DFT results

Formula & Symmetry & Functional & Mean interband ε2 from 800 to 2500 nm \\
\hline
Al3Hf3Zn2 & Cmcm, orthorhombic & r²SCAN & 37 \\